First-principles data

* Pm-3m BaNbO3(111) on R-3c AlF3(0001), fit 4: r2SCAN+rVV10 with HSE06 band edges (remark: this method failed a lab check: a barrier's change between two metals on one substrate) n-type Schottky barrier 1.94 eV, p-type Schottky barrier 8.81 eV
* Bi3Se4 (0001)/SnO2 (101) junction: r2SCAN+rVV10 smallest cross-interface atomic separation 2.12 Å, interfacial dipole shift -1.18 eV
* Pm-3m SrTiO3(100) on I-42d CuInSe2(110): r2SCAN+rVV10 with HSE06 band edges barrier height for holes going from SrTiO3 to CuInSe2 -1.90 eV, barrier height for electrons going from CuInSe2 to SrTiO3 0.699 eV
* Y0.5Bi0.5InO3/KTa0.75Sb0.25O3 heterostructure, strained to KTa0.75Sb0.25O3 (001): a dielectric-dependent hybrid+SOC (remark: this method failed a lab check: barrier for electrons) barrier height for electrons going from Y0.5Bi0.5InO3 to KTa0.75Sb0.25O3 -1.26 eV
* amorphous Sc2Si2O7 on GaN: r2SCAN with hybrid band edges (remark: a learned potential made the glass) ΔEv (barrier for holes) 1.58 eV
* NbIr3 (110) contact to CuAlS2 (101): r2SCAN+rVV10 with HSE06 band edges (remark: this method failed a lab check: a barrier's change between two metals on one substrate) n-type Schottky barrier 1.64 eV, p-type Schottky barrier 1.49 eV
* cubic Th6In2O [Fm-3m, no. 225], (100) slab: r²SCAN γ_surf 1.04 J/m^2
* LiOH (001) on top of SrGd2O4 (001): r2SCAN+rVV10 with HSE06 band edges (remark: 4f levels left out) barrier height for holes going from LiOH to SrGd2O4 -1.33 eV, barrier height for electrons going from SrGd2O4 to LiOH -0.233 eV
* Mo (111)/cubic ZnS (111)A junction, coincidence cell 2: r2SCAN+rVV10 smallest cross-interface atomic separation 2.38 Å, interfacial dipole shift 0.516 eV
* Ni3Ge (100)/HfSi (210) junction: r2SCAN+rVV10 work of interfacial separation 4.72 J/m^2, smallest cross-interface atomic separation 2.26 Å, ΔΦ (Ni3Ge relative to HfSi) 0.787 eV
* P-3m1 MgCl2(0001) on R-3m GeSb2Te4(0001): r2SCAN+rVV10 work of interfacial separation 0.175 J/m^2, smallest cross-interface atomic separation 3.72 Å, interfacial dipole shift -0.0336 eV
* 1L-ZrS2/1L-ZrSe2: r2SCAN+rVV10 interlayer binding energy 13.7 meV/Å^2, interlayer distance 3.34 Å, dipole-induced potential step at the interface 0.0132 eV
* In0.0625Ga0.9375As/AlP on GaAs0.19P0.81(110): HSE06+SOC barrier height for electrons going from In0.0625Ga0.9375As to AlP -0.301 eV, barrier height for holes going from In0.0625Ga0.9375As to AlP 1.37 eV, calculated Eg(In0.0625Ga0.9375As) 1.17 eV, calculated Eg(AlP) 2.24 eV
* SnS (100)/SnSe (100) [Pnma] junction: r2SCAN+rVV10 work of interfacial separation 0.527 J/m^2, smallest cross-interface atomic separation 3.39 Å, interfacial dipole shift 0.0514 eV
* Fm-3m Co(111) on P63/mmc BN(0001): r2SCAN+rVV10 with HSE06 band edges (remark: this method failed a lab check: a barrier's change between two metals on one substrate) n-type Schottky barrier 2.37 eV, p-type Schottky barrier 3.15 eV
* P63mc BeO(0001)A on R-3c LaAlO3(0001): r2SCAN+rVV10 work of interfacial separation 1.87 J/m^2, smallest cross-interface atomic separation 1.63 Å, interfacial dipole shift 0.745 eV
* SnO2 (110)/BAs (110) junction: r2SCAN+rVV10 work of interfacial separation 1.27 J/m^2, smallest cross-interface atomic separation 1.39 Å, interfacial dipole shift 0.941 eV
* Ti3Al (0001)/BiTi8O7 (010) junction: r2SCAN+rVV10 work of interfacial separation 2.97 J/m^2, smallest cross-interface atomic separation 2.20 Å, ΔΦ (Ti3Al relative to BiTi8O7) 0.929 eV
* TiAl3 (112)/cubic ZnS (110) junction: r2SCAN+rVV10 smallest cross-interface atomic separation 2.42 Å, interfacial dipole shift -0.303 eV
* cubic RuZn [Pm-3m, no. 221]: r²SCAN volume 13.5 A^3/atom
* P63/mmc Pt2B(0001) on Fd-3m Si(111): r2SCAN+rVV10 smallest cross-interface atomic separation 2.37 Å, interfacial dipole shift 0.301 eV
* CaNb2O4 (011)/TlI (010) junction: r2SCAN+rVV10 work of interfacial separation 0.811 J/m^2, smallest cross-interface atomic separation 2.72 Å, interfacial dipole shift -0.164 eV
* BeO (10-10) on top of Ca2Sn (001): r2SCAN+rVV10 with HSE06 band edges barrier height for holes going from BeO to Ca2Sn -5.66 eV, barrier height for electrons going from Ca2Sn to BeO 3.56 eV
* Pt (100) contact to trigonal La2O3 (0001), coincidence cell 2: r2SCAN+rVV10 with HSE06 band edges (remark: this method failed a lab check: a barrier's change between two metals on one substrate) n-type Schottky barrier 3.19 eV, p-type Schottky barrier 2.08 eV